DFT results

DFT (r2SCAN) gives NiLa2CaBa in No. 123 a volume per atom of 37.5 Å^3/atom.

DFT (r2SCAN) predicts that AuCo2Sc4 in No. 166 has an avg. Bader vol. (Sc) of 12.3 Å³, an avg. Bader vol. (Co) of 26.0 Å³ and an avg. Bader vol. (Au) of 26.6 Å³.